TASK predicts that a normal Si-Si bond with an extra F atom near the interface of SiO2 on the (001) face of Si0.75Ge0.25 strained to Si (1.5 Å into the Si0.75Ge0.25 from interface 1) (remark: one site in one model; shallow levels aren't counted; the passivant doesn't stay bonded at the defect; the defect moves or rebonds away from this site; its depth differs with its charge) has a q(EF = E_VBM), Si0.75Ge0.25 of 0.00 e and a q (EF at Si0.75Ge0.25 CBM) of -1 e.